Simulation summary

crystal & symmetry & theory & DOS within ~0.4 eV of EF [states/eV per atom] \\
\hline
Pd-Ni-Au-In compound PdNi6AuIn4 & Pmm2, orthorhombic & GGA-PBEsol & 0.762 \\